Simulation summary

Compound; Space group; Case; Theory; Remark; Electron affinity [eV]
MgPb4Se5(1 1 0); #12; 12.0 Å thick; DFT-r2SCAN; -; 3.35
BaSe2S(1 0 0); #113; 3.5 Å thick; DFT-HSE06; -; 3.06
MnCO3(0 0 1); #13; 11.6 Å thick; vdW-DF-C09; not the ground state; 3.42
Mg2CdHgSe4; P3m1; (11-20) surface, 6.4 Å film; DFT (LDA); -; 4.30
CdHg4SSe4(0 1 0); #44; 8.6 Å thick; DFT-HSE06; -; 4.53
TlAsTe2(11-20); #160; 10.4 Å thick; r²SCAN+rVV10; -; 3.86
MgZnS2(0 1 0); #26; 6.8 Å thick; DFT-PBEsol; -; 3.40
NiV2O6(0 0 1); #15; 10.6 Å thick; mBEEF; -; 6.54
Cs2CuAuI6(1 0 0); #139; 4.0 Å thick; r²SCAN+D4; -; 4.95
In6Ga2TeSe7; -; isolated sheet; AM05; doubtful; 4.04
Ga5P3As2(1 0 0); #44; 7.8 Å thick; LDA+SOC; -; 4.32
CuIrS2; C2/m; (100) surface, 11.7 Å film; DFT-r2SCAN; -; 3.44
MgV2O2F8; -; neutral V vacancy in a sheet, 26-atom cell; SOGGA; -; 8.88
Li2Ba2ZrS5(0 1 0); #12; 8.0 Å thick; DFT-r2SCAN; -; 2.62
HoPO4(1 1 0); #141; 4.9 Å thick; DFT-HSE06; -; 2.65
SrO2(0 1 0); #71; 10.9 Å thick; TASK; -; 0.46
Ag2SnSTe2; Cmc21; (100) surface, 13.2 Å film; DFT-PBEsol; -; 4.56
HgGa2Se2; -; (010)-cut slab, film thickness ca. 9 Å, Miller–Bravais indices {11-20} in the hexagonal parent, Te substitution at the outermost Se positions; DFT-r2SCAN; -; 4.12
Mg2Zn2Se3Te; Cm; (010) surface, 10.4 Å film; DFT-r2SCAN; -; 3.32
Zr3Ti2S10; #12; isolated sheet, layer count 2; MS1; -; 5.54
Ga2SSeTe; Cm; (010) surface, 5.8 Å film; r²SCAN+D3(BJ)-ATM+SOC; -; 3.97
Y2NiF8(1 1 0); #12; 16.5 Å thick; HSE03; -; 1.75
Rb2MgZn2Se4(0 1 0); #12; 8.0 Å thick; DFT-PBEsol; -; 2.99
SrInClBr2; P21/m; (010) surface, 11.8 Å film; TASK; -; 0.96